DFT results

At the r2SCAN level, AgAuCa (Imma) shows a calculated electronic band gap of 0.0 eV.
According to rev-vdW-DF2, HfSe2 (R-3m) (+3% biaxial strain in the (0001) plane) has an average volume per atom of 27 Å³ per atom.